Formula & Symmetry & System & Functional & Remark & Result \\
\hline
amorphous In-Ga-Zn-O (In:Ga:Zn = 10:1:1) & - & O atom (bonded to 2 In and 1 Ga; 3.16 Å from the defect) at an O vacancy with one H 2.7 Å away (charge -1; as H on metal; the missing O was bonded to 3 In; the metals nearest to the vacant site are Ga at 1.6 Å, In at 2.1 Å, In at 2.1 Å, In at 2.2 Å and In at 3.9 Å) & DFT-r2SCAN & not checked against measurements; a learned potential made the glass; it may ionize in a larger cell; metals trap two of the electrons, and in HSE06 such forms are almost never as stable as charge +1; without the cell's charged background, about 0.2 eV higher per unit of positive charge; with the core hole its sign may differ & initial-state O 1s binding-energy shift (relative to its element's mean in the defect-free film) 0.40 eV; initial-state O 1s binding-energy shift (relative to the same atom without the defect) -0.10 eV \\
amorphous gallium zinc oxide with an atomic Ga:Zn ratio of 1:2 & - & O atom (bonded to 3 Ga; 2.02 Å from the defect) at an O vacancy (charge 0; the missing O was bonded to 3 Ga; nearest metals Ga at 1.4 Å, Ga at 1.7 Å, Ga at 2.4 Å, Zn at 3.4 Å and Zn at 3.7 Å) & DFT-r2SCAN & such values missed their lab check; a learned potential made the glass; includes a lasting rearrangement of the glass & quadrupole coupling C_Q of ¹⁷O 5.45 MHz; field-gradient asymmetry η 0.31 \\
amorphous Al2SiO5 & - & reaction Al-O + H2 → Al-H + H-O of one molecule with one Al-O bond, at one 1.87 Å bond picked as typical, with the attacked Al bonded to 5 O, and the leaving O to 4 Al at angles of 84°, 123° and 138° to the bond & r2SCAN+rVV10 & a learned potential made the glass; other bonds change too & zero-point correction to the reaction energy (from the free gas and the empty glass) 0.29 eV \\
gaseous IrO(C2H4)(acac) & - & acac: acetylacetonate & r2SCAN-D4//ωB97X-D3(BJ) & the singlet is spin-contaminated, so the true gap may be twice this; strong spin-orbit coupling is left out & energy of the singlet relative to the triplet 32.2 kJ/mol \\
rearranged bare-surface C54-TiSi₂(001) with 11.5 S atoms per nm² adsorbed & - & reaction 1/2 S2(g) → S(surface), 1.57 nm² supercell & RPBE//r2SCAN+rVV10 & not checked against measurements; a rebuilt layer, which a real surface needn't reach & mean reaction energy (from zero up to this coverage) -1.66 eV; mean reaction energy (from 7.7 per nm² up to this coverage) -1.01 eV \\
S on the Al site at the coincidence interface between RuAl(110) and O-terminated α-quartz SiO₂(0001) & - & areal solute density 1/1.26 nm⁻², commensurate 10:6 surface cells, θ = 0°, ε(SiO₂) = 1.1%, -1% & DFT-PBEsol & the same calculation in r2SCAN missed its lab check; an idealized interface, with no sites tried inside the SiO2; the partner has distorted; the interface was relaxed in a higher electronic state; the conductor would break within itself first; the fracture surfaces are metastable; the bare oxygen-rich face may have a lower form & Rice-Wang change in the work of separation per solute atom (negative if embrittling) (solute on the RuAl fracture surface) -1.05 eV \\
amorphous indium gallium oxide with an atomic In:Ga ratio of 1:5 & - & hydroxyl's O at interstitial H (charge +1) & HSE06 on r2SCAN geometries & such values missed their lab check; a learned potential made the glass; some sites include a lasting rearrangement of the glass & size of the quadrupole coupling C_Q of ¹⁷O (mean over the 9 sites where it's bonded to 1 In and 1 Ga) 5.88 MHz; size of the quadrupole coupling C_Q of ¹⁷O (mean over the 4 sites where it's bonded to 1 In and 2 Ga) 4.54 MHz \\
tetragonal GeO₂ & - & H interstitial, defect charge +1, concentration 1e20 cm⁻³, carrier-phonon scattering not included & r2SCAN + T-matrix and Boltzmann transport & this method missed its lab check on dopants that give free carriers; the defect's scattering is probably a little low & lattice thermal conductivity at 300 K (perpendicular to c) 41.0 W/(m K); lattice thermal conductivity at 300 K (along c) 65.2 W/(m K) \\
reaction Ru(hfac)2(CO)2* → Ru(CF3C(O)CC(CF3)O)(hfac)(CO)2* + H* on Ru(0001) precovered with 13.2 Al per nm² & - & 1.59 nm² cell, hfac: hexafluoroacetylacetonate & harmonic transition-state theory on r2SCAN+rVV10//rev-vdW-DF2 & the same calculation in rev-vdW-DF2 missed its lab check on clean surfaces' barriers; the barrier may be too high, as the path starts above the reactants' lowest state; the surface itself rearranges; the layer rearranges into a higher form than its reference, and a lower one may exist; the search may have missed a lower arrangement of the layer; may be too fast, as any rise to the separated fragments isn't counted & log10 of the reaction probability per collision from the gas (300 °C) 0.0 \\
rutile SnO₂ & P4₂/mnm, #136 & Cr atom occupying a Sn lattice site, μ_tot(q = +1) = 1 μB, μ_tot(q = 0) = 2 μB & DFT-HSE06 & the spin is unsure; such values missed their lab check & emission width at 0 K (electron capture at charge +1) 0.51 eV \\
θ-Al2O3 & C2/m & N on O's site next to a vacancy of Al, charge -3, spin 1/2, on the Al site with 4 O at a mean 1.77 Å and the O site with 3 Al at a mean 1.83 Å, about Cs symmetry, nucleus: Al with 6 O at 1.80 to 2.08 Å, part of the defect, 6.52 Å from the atom with the most spin & DD-PBE0 on HSE06 geometries & - & quadrupole coupling eQVzz/h of ²⁷Al -12.4 MHz; net spin on the atom (in its Voronoi cell) 0.000 electrons \\
amorphous In-Zn oxide (In:Zn = 1:3) & - & O atom (bonded to 1 In and 2 Zn; to 1 In and 3 Zn without the defect; 3.51 Å from the defect) at an O vacancy (charge 0; the missing O was bonded to 4 Zn; nearest metals Zn at 1.2 Å, Zn at 1.5 Å, Zn at 2.6 Å, Zn at 3.0 Å and Zn at 3.0 Å) & HSE06 on r2SCAN geometries & such values missed their lab check; a learned potential made the glass; it may ionize in a larger cell; includes a lasting rearrangement of the glass; the sign means little, as η is near 1 & quadrupole coupling C_Q of ¹⁷O -4.03 MHz \\
am-InGaZnO₄ & - & Zn atom (neighbours O at 1.89, 1.91, 1.91 and 2.47 Å; nearest metal Ga at 2.92 Å; 4.52 Å from the defect) at an O vacancy holding one H (charge 0; as H on metal; the missing O was bonded to 3 In and 1 Zn; nearest metals Zn at 1.8 Å, In at 2.2 Å, In at 2.4 Å, In at 2.6 Å and Zn at 3.0 Å) & DFT-r2SCAN & not checked against measurements; a learned potential made the glass; it may ionize in a larger cell; the isotropic part lacks core polarization; this form is never the stable one in HSE06 & isotropic ⁶⁷Zn hyperfine coupling 14.9 MHz; principal ⁶⁷Zn hyperfine value (smallest in size) 11.3 MHz; principal ⁶⁷Zn hyperfine value (middle in size) 12.4 MHz; principal ⁶⁷Zn hyperfine value (largest in size) 21.0 MHz \\
ZB InP & - & Ge atom occupying a P lattice site, charge 0, spin 1/2, about C1 symmetry, nucleus: P with 4 In at 2.55 to 2.58 Å, 4.13 Å from the atom with the most spin & DD-PBE0 on HSE06 geometries & sensitive to the k-mesh & net spin on the atom (in its Voronoi cell) 0.041 electrons \\
single W adatom on Cu(110) with both in-plane lattice constants reduced by 3% & - & - & RPBE & the same calculation in r2SCAN+rVV10 missed its lab check on metal adatoms; the adatom is metastable, as it's lower once it enters or rearranges the surface; the adatom is partly embedded, or the surface buckles under it & adsorption energy from the free atom (negative if bound) -4.028 eV \\
monoclinic ZrO₂ & P2₁/c, #14 & pair made of a Nb atom occupying a Zr lattice site and a La atom occupying a Zr lattice site, charge +1, spin 1/2, about C1 symmetry, nucleus: La with 7 O at 2.31 to 2.43 Å, part of the defect, 4.39 Å from the atom with the most spin & PBEsol on HSE06 geometries & a lower, rearranged state exists; the isotropic part lacks core polarization & isotropic ¹³⁹La hyperfine coupling a 90.5 MHz; axial ¹³⁹La hyperfine coupling b (A∥ = a + 2b) 44.1 MHz \\